DFT results

Task: estimate the DD-PBE0 on HSE06 geometries result for aluminum-site platinum (Pt_Al) in wurtzite AlN (#186) (charge 0, spin 3/2, about C3v symmetry, nucleus: N with 4 Al at 1.88 to 1.90 Å, 4.8 Å from the atom with the most spin, mean of 9 alike).
Answer: ¹⁴N isotropic hyperfine coupling constant 0.74 MHz, axial part b of the ¹⁴N hyperfine interaction (A∥ = a_iso + 2b) 0.25 MHz, e²Qq/h (¹⁴N) -0.16 MHz and integrated spin magnetization in the atom's Voronoi volume 0.012 electrons